DFT results

CuGa15Ni16 (Fm-3m, cubic)
functional: r2SCAN
G-modulus: 49 GPa
Young's modulus of elasticity: 134 GPa

Al5ILiSb5 (R3m, rhombohedral)
functional: r2SCAN+rVV10
G-modulus: 25 GPa
Young's modulus of elasticity: 64 GPa

H2O4RhTl (C2/c, monoclinic)
functional: r2SCAN+rVV10
G-modulus: 36 GPa
Young's modulus of elasticity: 98 GPa

AlCaLiSbSe2Sr (R-3m, rhombohedral)
functional: r2SCAN
G-modulus: 31 GPa
Young's modulus of elasticity: 76 GPa